[LAK + Landauer transport] Ag solute at the fcc Rh Σ3 (112)[1-10] STGB, on Rh sites, solute coverage 5.65 atoms/nm² (remark: the same calculation in r2SCAN missed its lab check on pure metals' clean boundaries; the solute changed the boundary's structure; may not be converged): ΔγGB (specific resistance change from the clean GB) = 0.189 fΩ m², area-normalized resistance = 0.536 fΩ m², mean electron reflection probability = 55.6 %, ballistic Landauer conductance per unit area = 1.037 ×10¹⁵ S/m²
[PBEsol + Landauer transport] Mg at the Σ27 (115)[1-10] symmetric tilt grain boundary in fcc Cu, substituting for Cu, 1.0 solute atoms per nm² (remark: the same calculation in r2SCAN missed its lab check on pure metals' clean boundaries; may depend on the cell's size; may not be converged; the boundary changed form in its last relaxation): ΔγGB (specific resistance change from the clean GB) = 0.006 fΩ m², area-normalized resistance = 0.127 fΩ m², mean electron reflection probability = 12.6 %, ballistic Landauer conductance per unit area = 0.9902 ×10¹⁵ S/m²
[PBEsol + Landauer transport] Zn solute at the fcc Ir Σ3 (112)[1-10] STGB, on Ir sites, solute coverage 1.38 atoms/nm² (remark: the same calculation in r2SCAN missed its lab check on pure metals' clean boundaries; may not be converged): ΔγGB (specific resistance change from the clean GB) = 0.102 fΩ m², area-normalized resistance = 0.665 fΩ m², mean electron reflection probability = 57.2 %, ballistic Landauer conductance per unit area = 0.8606 ×10¹⁵ S/m²
[PBEsol with spin–orbit coupling + Landauer transport] Ti at the symmetric Σ9 (221)[1-10] tilt GB in W (bcc), on W sites, solute coverage 1.11 atoms/nm² (remark: the same calculation in r2SCAN missed its lab check on pure metals' clean boundaries; may not be converged): ΔγGB (specific resistance change from the clean GB) = 0.050 fΩ m², area-normalized resistance = 1.99 fΩ m², mean electron reflection probability = 60.9 %, ballistic Landauer conductance per unit area = 0.3051 ×10¹⁵ S/m²